First-principles data

| formula | space group | system | functional | result |
|---|---|---|---|---|
| orthorhombic Mg5SSe4 | #71 | uniaxially strained by +1.2% along [010] | r2SCAN | longest distance from Se to its first shell of neighbours 2.744 Å; mean transverse strain -0.268 % |
| triclinic Sc2TeSe3 | #1 | (010) biaxial strain, ε = -1.5% | r2SCAN | longest distance from Se to its first shell of neighbours 2.782 Å; strain normal to the (010) plane 1.159 % |
| orthorhombic Sc2Se3 | #62 | (001) biaxial strain, ε = +4.5% | HSE06 | longest distance from Se to its first shell of neighbours 3.088 Å; strain normal to the (001) plane -3.978 % |
| Mg3ZnSe4 | Amm2 | -1% biaxial strain in the (010) plane | r2SCAN | longest distance from Se to its first shell of neighbours 2.610 Å; strain normal to the (010) plane 1.062 % |
| monoclinic Ag2Sc2S3Se | #5 | (001) biaxial strain, ε = +2% | r2SCAN | longest distance from Se to its first shell of neighbours 2.695 Å; strain normal to the (001) plane -3.111 % |
| wurtzite-stannite Cu2CdSiSe4 | - | uniaxially strained by +1% along [010] | HSE06 | longest distance from Se to its first shell of neighbours 2.684 Å; mean transverse strain -0.292 % |
| monoclinic Y2In2Se5S | #8 | uniaxially strained by -1.5% along [001] | r²SCAN+D3(BJ) | longest distance from Se to its first shell of neighbours 2.766 Å; mean transverse strain 0.499 % |
| orthorhombic PbSnSeTe | #38 | (010) biaxial strain, ε = +1% | r²SCAN+rVV10 | longest distance from Se to its first shell of neighbours 2.682 Å; strain normal to the (010) plane -0.631 % |
| monoclinic Ca3Tl3SeS2Cl3 | #8 | uniaxially strained by -2% along [100] | r²SCAN+rVV10 | longest distance from Se to its first shell of neighbours 3.039 Å; mean transverse strain 0.596 % |
| orthorhombic Cs4Na2Li2TeSe3 | #42 | pressurized to 3 GPa | HSE06 | longest distance from Se to its first shell of neighbours 2.790 Å; change in volume -11.62 % |
| monoclinic Cu2HgSiSeS2Te | #8 | uniaxially strained by -1.5% along [100] | HSE06 | longest distance from Se to its first shell of neighbours 2.603 Å; mean transverse strain 0.427 % |
| orthorhombic Al2Sn2Se3S | #42 | - | r2SCAN | longest distance from Se to its first shell of neighbours 2.425 Å |